DFT results

Q: What does PET-OMAD-S+D3(BJ) (machine-learned potential) give for Sn2BiSbSe6 [R3]?
A: The bulk modulus B0 is 38 GPa.

Task: estimate the GGA-PBEsol result for wolframite-type magnesium molybdate [P2/c].
Answer: bulk modulus B0 137 GPa

Q: What does HSE give for GePt2SiZr2 [R3m]?
A: The bulk modulus B0 is 166 GPa.

Task: estimate the GGA-PBEsol result for yttrium monoaluminate [Pnma].
Answer: bulk modulus B0 203 GPa
Experiment gives YAlO3 (Pnma) a bulk modulus of 192 GPa (GdFeO3-type perovskite, isothermal, from high-pressure compression).